DFT results

| crystal | system | method | remark | net unpaired spin on all aluminum atoms combined [electrons] | net unpaired spin on all germanium atoms combined [electrons] | net unpaired spin on all hydrogen atoms combined [electrons] | net unpaired spin on all nitrogen atoms combined [electrons] |
|---|---|---|---|---|---|---|---|
| w-AlN | Ge_Al–H_i pair, charge +1, spin 1/2, about Cs symmetry | DD-PBE0 on HSE06 geometries | this charge is never the stable one | 0.07 | 0.00 | 0.54 | 0.39 |